DFT results

crystal	space group	method	remark	result
FeCo5Ga4	P4/mmm	r2SCAN	-	principal plasma energy ratio ħω_p,mid/ħω_p,max 1; α_sol (flat surface) 46 %; luminous transmittance in daylight (200 nm film) 0.00 %; plasmonic figure of merit −ε′/ε″ at 555 nm 0.00; R at 555 nm 52 %; polarization contrast in reflectance at 555 nm 0 points
NbMn	Pm3̄m, #221	r2SCAN	-	bulk modulus B 233 GPa
MgMnSnO₄	Imma, #74	r²SCAN+U	-	calculated smallest direct band-gap energy E_g,dir 1.99 eV
Gd₂GaAsO₇	Imma, #74	r2SCAN	-	net magnetic moment μ 0.00 μ_B/atom
ordered Ge₀.₁₂₅Si₀.₈₇₅O₂	Immm, #71	perturbation theory (r²SCAN)	-	AMSET input high-frequency relative permittivity 3.3
SrMg₅Al₂	Immm, #71	G0W0@r²SCAN	-	G0W0 electron lifetime at 2 eV 7.3 fs; λ_IMFP of electrons at an energy of 2 eV (G0W0) 4.3 nm; λ_IMFP of electrons at an energy of 5 eV (G0W0) 1.0 nm; G0W0 quasiparticle lifetime of holes 2 eV below the Fermi level 4.0 fs; G0W0 hole inelastic mean free path at 2 eV 3.0 nm
Ba₄Cu₂O₇	P2₁/c, #14	r²SCAN+U, quasi-harmonic to first order	-	r2SCAN+U mean linear CTE at 300 K 13.1 ×10⁻⁶ K⁻¹; mean linear thermal expansion coefficient from 300 to 1000 K calculated with r2SCAN+U 14.2 ×10⁻⁶ K⁻¹; average Grüneisen parameter at 300 K (r2SCAN+U) 1.54; thermal pressure coefficient (∂P/∂T)_V at 300 K (r2SCAN+U) 3.39 MPa/K
Sc6As3Se2	C2/m	r2SCAN	-	modulus of rigidity 50 GPa; Young's modulus of elasticity 122 GPa
Cu₂MgSnTe₄	I4̄2m, #121	r2SCAN	-	net magnetic moment μ 0.00 μ_B/atom
CaMnSnO₄	Pmc2₁, #26	HSE06	-	calculated energy band gap 3.13 eV
NaSrVF₆	P2₁2₁2₁, #19	r²SCAN+U	the magnetic order is undecided	max. atomic moment 1.53 Bohr magnetons; net magnetization 0.18 T; energy advantage of parallel spin alignment over the best alternative arrangement 0.0 meV per magnetic atom
TmCuAl	P-62m	r2SCAN	-	atomic volume 18.2 Å^3/atom